According to HSE06-D3(BJ)//r²SCAN+rVV10, the reaction O-GeCl3* + Sb(SiMe3)3 → O-GeCl2(Sb(SiMe3)2)* + SiMe3Cl (ligand swap with a co-reactant; following O-H* + GeCl4 → O-GeCl3* + HCl; the grafted Ge is bonded to one O of the surface) on OH-terminated α-cristobalite SiO2(101), 4.9 single SiOH/nm² (A = 1.63 nm² per surface cell) (remark: not checked against measurements) has an activation energy from the adsorbed state of 0.54 eV, an energy of the transition state above the separated reactants of -0.50 eV, a ΔE‡_rev (adsorbed products) of 1.64 eV and an energetic span of the reaction path, desorption included (largest rise from any state to a later one) of 0.75 eV.